{"formula": "fluorinated α-Al2O3(0001), with 15.3 bridging F per nm², then modified (O replaced by 2 F: 0.7 per nm²)", "case": "recoil ejection of AlF from the surface, E_recoil = 17.78 eV applied to AlF as a whole along the outward surface normal, 3 Al-F surface bonds, Al 1.63 Å below the topmost atom, 1.37 nm² cell, 0 K, single trajectory, desorbing fragment = kicked atoms and any ligands dragged along, minus those lost", "xc": "r2SCAN molecular dynamics", "magnetic moment within the departing fragment's atomic spheres at 77.67 fs [μB]": 0.36, "magnetic moment within the departing fragment's atomic spheres at 104.21 fs [μB]": 0.17}
{"formula": "β-Si3N4(0001) with 6.0 Si-H and 6.0 NH per nm²", "case": "recoil ejection of SiH from the surface, kick along the outward normal to the group SiH as a whole, which has 3 Si-N bonds to the surface and whose Si lies 1.16 Å below the highest atom, 1.50 nm² cell at 0 K, one trajectory after a recoil of 19.9 eV, the departing fragment being the kicked atoms with any ligands that hung on them, less any that have broken away", "xc": "r2SCAN molecular dynamics", "remark": "may be off, as the trajectory didn't conserve energy well", "magnetic moment within the departing fragment's atomic spheres at 225.44 fs [μB]": 0.00, "magnetic moment within the departing fragment's atomic spheres at 270.78 fs [μB]": 0.00, "magnetic moment within the departing fragment's atomic spheres at 409.26 fs [μB]": 0.00}
{"formula": "initially bare amorphous HfO2, with O replaced by 2 Cl at 2.5 per nm²", "case": "recoil ejection of HfCl from the surface, E_kick = 19.79 eV away from the surface along its normal, on HfCl as a whole incl. bridging ligands, single run, 3 Hf-O, 3 Hf-Cl and 1 Cl-Hf anchoring bonds, Hf 3.63 Å below the topmost atom, 1.19 nm² cell, 0 K, fragment tracked as kicked atoms with attached ligands, dissociated ones removed", "xc": "r2SCAN molecular dynamics", "remark": "may be off, as the trajectory didn't conserve energy well; a learned potential made the glass", "magnetic moment within the departing fragment's atomic spheres at 410.27 fs [μB]": 0.00, "magnetic moment within the departing fragment's atomic spheres at 452.27 fs [μB]": 0.00, "magnetic moment within the departing fragment's atomic spheres at 506.12 fs [μB]": 0.00}
{"formula": "surface obtained by adding 13.7 H atoms per nm² to bare Cu(111)", "case": "recoil ejection of CuH from the surface, outward normal recoil on the CuH moiety as a whole, bridging ligands shared with neighbours included, surface coordination 9 Cu-Cu/2 Cu-H/2 H-Cu, Cu 0.79 Å down from the highest atom, 0.66 nm² surface cell, 0 K, 5.716 eV, one trajectory, ejecta defined as the kicked atoms with ligands still bound, less any that have separated", "xc": "r2SCAN molecular dynamics", "magnetic moment within the departing fragment's atomic spheres at 13.95 fs [μB]": 0.00, "magnetic moment within the departing fragment's atomic spheres at 26.97 fs [μB]": 0.00, "magnetic moment within the departing fragment's atomic spheres at 40.17 fs [μB]": 0.00, "magnetic moment within the departing fragment's atomic spheres at 55.57 fs [μB]": 0.00, "magnetic moment within the departing fragment's atomic spheres at 73.17 fs [μB]": 0.00, "magnetic moment within the departing fragment's atomic spheres at 99.57 fs [μB]": 0.00}
{"formula": "initially clean asymmetric-dimer Ge(100)-p(2×2) with O added to a coverage of 3.1 × 10¹⁴ atoms/cm²", "case": "recoil ejection of Ge from the surface, kick along the outward normal to the Ge atom, which has 1 Ge-Ge and 3 Ge-O bonds to the surface and is outermost, 1.28 nm² cell at 0 K, one trajectory after a recoil of 4.322 eV, the departing fragment being the kicked atoms with any ligands that hung on them, less any that have broken away", "xc": "r2SCAN molecular dynamics", "remark": "may be off, as the trajectory didn't conserve energy well", "magnetic moment within the departing fragment's atomic spheres at 16.39 fs [μB]": 0.00, "magnetic moment within the departing fragment's atomic spheres at 34.39 fs [μB]": 0.00, "magnetic moment within the departing fragment's atomic spheres at 58.39 fs [μB]": 0.00, "magnetic moment within the departing fragment's atomic spheres at 88.39 fs [μB]": 0.00, "magnetic moment within the departing fragment's atomic spheres at 124.39 fs [μB]": 0.00, "magnetic moment within the departing fragment's atomic spheres at 169.39 fs [μB]": 0.00}
{"formula": "initially bare Si(100), with buckled dimers (p(2×2)), then modified (added Cl: 10.2 per nm²)", "case": "recoil ejection of Si from the surface, kick along the outward normal to the Si atom and not to its ligands, which has 1 Si-Si and 3 Si-Cl bonds to the surface or its ligands and lies 1.03 Å below the highest atom, 1.18 nm² cell at 0 K, one trajectory after a recoil of 4.316 eV, the departing fragment being the kicked atoms with any ligands that hung on them, less any that have broken away", "xc": "r2SCAN molecular dynamics", "magnetic moment within the departing fragment's atomic spheres at 50.89 fs [μB]": 0.53}